Computed values

| formula | space group | case | theory | remark | result |
|---|---|---|---|---|---|
| Mg4In3Ga2 | C2/m | neutral In vacancy (next to 3 Ga, 2 In and 7 Mg), 36-atom cell | MS-PBEl | - | density of states within about 0.4 eV of the Fermi level 0.384 states/eV per atom |
| intermetallic Ag3Sn4 | C2/m | (001)-oriented surface, 16.6-Å-thick slab | HSE06 hybrid DFT | doubtful | density of states within about 0.2 eV of the Fermi level 0.333 states/eV per atom |
| yttrium indium oxide Y4In2O | P2_1/m | - | GAM | doubtful: it includes the strain energy of another functional's geometry | formation energy -0.8 eV/atom |
| intermetallic MoNi2Zn | P4/mmm | (110)-oriented surface, 7.4-Å-thick slab | DFT (PBEsol) | - | density of states within about 0.2 eV of the Fermi level 0.721 states/eV per atom |
| Cd2HgSSe2 | I-4m2 | (100) surface, 4.3 Å film | HSE06 hybrid DFT | - | mean distance to the nearest neighbour 2.525 Å; distance between the film's outermost nuclei 3.624 Å; shortest distance between two atoms 2.455 Å |
| niobium vanadium oxide NbVO5 | P4/nmm | - | SevenNet-l3i5+D3(BJ) (machine-learned potential) | - | volume 14 Å³/atom |
| K2IrCl2Br4 | C2/m | (001) surface, 5.8 Å film | DFT (PBEsol) | - | density of states within about 0.2 eV of the Fermi level 0.714 states/eV per atom; spin polarisation near the Fermi level -72.87 %; largest spin moment on one atom 0.535 μB |
| intermetallic Nb5Mo4Ru | P4/mmm | - | SevenNet-l3i5 (machine-learned potential) | - | formation energy -0.2 eV/atom |
| intermetallic MoIr3 | P6_3/mmc | Fe-for-Ir substitution, 1/18 substitution | HSE06 hybrid DFT | - | density of states within about 0.4 eV of the Fermi level 0.435 states/eV per atom; spin polarisation near the Fermi level -1.60 %; net spin moment of the cell 1.665 μB; largest spin moment on one atom 3.151 μB |
| Ga3NPAs | Imm2 | (010)-oriented surface, 3.7-Å-thick slab | mBEEF | - | theoretical band gap 0.8 eV |
| half-Heusler RuVSb | - | - | HSE06 hybrid DFT | - | theoretical widest gap near the Fermi level 1.208 eV; theoretical gap between filled and empty levels 1.208 eV |
| intermetallic Rh2Pt3 | I4/mmm | neutral Rh vacancy, 45-atom supercell | HSE06 hybrid DFT | - | density of states within about 0.4 eV of the Fermi level 1.093 states/eV per atom |